Simulation summary

At the r2SCAN on r2SCAN+rVV10 geometries level, the reaction Si-Si + HCl → Si-Cl + H-Si of one molecule with one Si-Si bond in Si52N56H16 model of Si-rich a-SiN:H with 13% hydrogen content (lowest identified by screening such bonds) (remark: barely checked against measurements; the glass is a bond-switching model; probably about 0.2 eV too low, to judge by coupled cluster on molecules; the molecule may have easier ways to react; the attacked bond doesn't fully break; a higher saddle may lie on the way) shows a transition-state energy relative to the gas-phase molecule and pristine glass of 1.12 eV. At the r2SCAN meta-GGA level, Au(i) in rhombohedral Pb2ZrTiO6 [R3m, #160] shows a Q_Bader(Au), q = +5 of 1.03 e, a Q_Bader(Au), q = +3 of 0.99 e, a Q_Bader(Au), q = +1 of 0.27 e and a Q_Bader(Au), q = -1 of -0.44 e.